Within rev-vdW-DF2, CH3NCH2(ads) → CH3NCH(ads) + H(ads) on hexagonal MoSi2(10-11) (Si termination) (remark: not checked against measurements) is found to have a ΔrE for separately adsorbed species of -0.16 eV.

Within optB88-vdW//rev-vdW-DF2, the formation of cyclo[C(CH2CH3)CH2CH2CH2CH]* and H* from cyclo[C(CH2CH3)CH2CH2CH2CH2]* on the Si termination of IrSi(011) (lattice constants b < a < c) (remark: not checked against measurements) is found to have a ΔrE for separately adsorbed species of 0.38 eV.

The etch step (*O)3TiF + HF(g) + H2O(g) → (*O)2TiF2···*OH + H2O(g) (HF adding across the Ti-O back bond, with H2O as the proton's relay; Ti in place of the reacting Si atom) on α-cristobalite SiO2(101) with 4.9 single silanols per nm² (1.63 nm² cell) was studied in rev-vdW-DF2//r2SCAN+rVV10 (remark: not checked against measurements), where its E(separated products) − E(separated reactants) equals -0.55 eV, its reaction energy from separated reactants to separated products at the most favorable site found equals -0.86 eV and its reaction energy from separated reactants to adsorbed products equals -1.35 eV.

Within RPBE//rev-vdW-DF2, the dissociation of adsorbed AlH2F into adsorbed AlHF and H on Rh(111) (remark: this method puts whole depositions too far uphill; a bond is so stretched that an adsorbate may be little more than its pieces) is found to have a ΔrE for separately adsorbed species of -0.04 eV.

the reaction CH3N(C)CH2CNCH3* + O* → CH3N(C)CH2CNCH2* + OH* on the Ni(111) surface was studied in rev-vdW-DF2 (remark: not checked against measurements), where its ΔrE for separately adsorbed species equals 0.65 eV.

Within r2SCAN+rVV10//rev-vdW-DF2, dissociation of adsorbed MoO2Cl2 into MoO2Cl* and Cl* on Si-terminated Mo3Si(110) (remark: this method puts whole depositions too far uphill) is found to have a ΔrE for separately adsorbed species of -0.15 eV.

Within optB88-vdW//rev-vdW-DF2, the reaction H2* → 2 H* on Al-terminated RuAl(100) (remark: not checked against measurements) is found to have a ΔrE for separately adsorbed species of -0.44 eV.

the reaction Ta(NH)F* → TaF* + NH* on N-terminated ε-TaN(10-11) was studied in optB88-vdW//rev-vdW-DF2 (remark: this method puts whole depositions too far uphill), where its ΔrE for separately adsorbed species equals 0.24 eV.

Within HSE06-D3(BJ)//r2SCAN+rVV10, the reaction N-AlMeCl* + H → N-AlCl(CH2)* + H2 (hydrogen abstraction by a radical; following N-H* + AlMe2Cl → N-AlMeCl* + CH4; the grafted Al is bonded to one N and one NH2 of the surface) on AlN(10-10) slab whose top Al atoms each carry one NH2 and whose top N atoms each carry one H (in-plane supercell area of 0.93 nm²) (remark: not checked against measurements) is found to have an E(separated products) − E(separated reactants) of -0.09 eV, a reaction energy from isolated reactants to adsorbed products (before desorption) of -0.15 eV and a desorption energy of the gas-phase product of 0.06 eV.

the reaction MoCp(CO)(NO)* → MoCp(CO)* + NO* on Mo(110) was studied in r2SCAN+rVV10//rev-vdW-DF2 (remark: this method puts whole depositions too far uphill; close to its periodic image, so may depend on the cell's size), where its ΔrE for separately adsorbed species equals 0.40 eV.

the reaction SiH2CH3* → SiHCH3* + H* on Si-terminated C54-TiSi2(111) was studied in RPBE//rev-vdW-DF2 (remark: not checked against measurements), where its ΔrE for separately adsorbed species equals -0.12 eV.

Within RPBE//rev-vdW-DF2, the dissociation of adsorbed HCHO into adsorbed HCO and H on Ru(10-15) (remark: not checked against measurements) is found to have a ΔrE for separately adsorbed species of -0.17 eV.

ring cleavage of surface-bound cyclo[CH(O)CHCHCHCH] to give the open-chain species CHCHCHCHCHO* on Ir(111) was studied in RPBE//rev-vdW-DF2 (remark: not checked against measurements), where its ΔrE for separately adsorbed species equals -0.05 eV.

The etch step *PtO + *O → PtO2(g) (the Pt is an adatom, and takes O from the terrace) on Pt(111) with 0.9 O per nm² on its terrace (1.07 nm² cell) was studied in rev-vdW-DF2//r2SCAN+rVV10 (remark: not checked against measurements; its electronic state is in doubt), where its ΔEr for forming the separated products equals 2.37 eV, its reaction energy with the products still adsorbed equals 0.32 eV and its product desorption energy equals 2.05 eV.

Within rev-vdW-DF2, the reaction RuH(PF3)4* → RuH(PF3)3* + PF3* on Ru/Si-terminated CsCl-type RuSi(110) (remark: this method puts whole depositions too far uphill) is found to have a ΔrE for separately adsorbed species of -2.30 eV.

The reaction benzotriazole → C6H5N3* (with its ring open) on clean (110) surface of tungsten (A = 1.13 nm² per cell) was studied in r2SCAN+rVV10 (remark: not checked against measurements), where its E(adsorbed products) − E(separated reactants) equals -5.23 eV.

Within optB88-vdW//r2SCAN+rVV10, the reaction [C4H10N]H* + Ru(EtCp)2 → [C4H10N]Ru(EtCp)* + EtCpH (Ru(EtCp)2 = bis(ethylcyclopentadienyl)ruthenium) at a full inhibitor layer of butylamine (bound by BuNH2 → C4H11N*; 1.7 per nm²) on a-Si3N4 with an areal density of 4.3 per nm² for NH2 and 4.3 per nm² for NH (A = 1.16 nm² per cell) (remark: not checked against measurements; its edge-sharing tetrahedra may be unusually reactive; one patch of a glass that a learned potential made; other bonds change too; the slab has a lower form) is found to have a ΔE, separated reactants → separated products of 0.71 eV.

Within RPBE//r2SCAN+rVV10, the etch step *AlH + *H → AlH2(g) (the Al is an adatom, and takes H from the terrace) on Al(111) with 0.9×10¹⁴ H/cm² on its terrace (surface area of 1.10 nm² per cell) (remark: not checked against measurements; the initial surface has a lower form; the open-shell product is less sure) is found to have a ΔEr for forming the separated products of 1.30 eV.

Within r2SCAN+rVV10, the reaction Mo(PhEt)2 → C16H19Mo* + H* (by C-H scission, on the surface's metal atoms; Mo(PhEt)2 = bis(ethylbenzene)molybdenum) at a full inhibitor layer of trimethoxy(propyl)silane (bound by Si(nPr)(OMe)3 → SiC5H13O2* + CH3O*; 1.7 per nm²), less one molecule per cell, on bare TiN(100) (1.78 nm² cell) (remark: not checked against measurements; its electronic state is in doubt) is found to have an E(adsorbed products) − E(separated reactants) of -1.31 eV.

Within r2SCAN+rVV10//rev-vdW-DF2, the reaction Ti(N(CH3)2)2Cl2* + H* → Ti(N(CH3)2)Cl2* + HN(CH3)2* on Al-terminated Al3Ti(110) (remark: this method puts whole depositions too far uphill) is found to have a ΔrE for separately adsorbed species of -0.02 eV.

the elementary step AlF* → Al* + F* on Al/Co-terminated CoAl(110) was studied in RPBE//rev-vdW-DF2 (remark: this method puts whole depositions too far uphill), where its ΔrE for separately adsorbed species equals 1.63 eV.

The reaction Hf(NMe2)4 → C8H23HfN4* + H* (by C-H scission; Hf(NMe2)4 = tetrakis(dimethylamido)hafnium) at a full inhibitor layer of (dimethylamino)dimethyl(octyl)silane (bound by SiMe2(nOct)(NMe2) → SiC12H28N* + ½ H2; 1.3 per nm²) on clean (111) surface of copper (A = 1.48 nm² per cell) was studied in optB88-vdW//r2SCAN+rVV10 (remark: not checked against measurements; the inhibitors move aside, over an unknown barrier), where its E(adsorbed products) − E(separated reactants) equals 0.52 eV.

the reaction Al(Me-amd)I* → AlI* + Me-amd* on Al/Ir-terminated IrAl(110) (Me-amd: N,N'-dimethylacetamidinate) was studied in r2SCAN+rVV10//rev-vdW-DF2 (remark: this method puts whole depositions too far uphill), where its ΔrE for separately adsorbed species equals 0.31 eV.

Within rev-vdW-DF2//r2SCAN+rVV10, the reaction CH3* + H* → CH4(g) (recombinative desorption) at two neighbouring rebonded atoms at a step's foot (Si-CH3 and Ge-H) on otherwise clean Si(001)-(2×1) with rebonded SB step edges (A = 4.73 nm² per surface cell) (remark: not checked against measurements; other bonds change too; the steps were kept buckled, though a level form with spins is lower in some methods) is found to have a ΔE to the non-interacting products (reaction energy) of 1.22 eV, a ΔEr to the adsorbed product state, prior to desorption of 1.06 eV and a desorption energy of the gaseous product of 0.17 eV.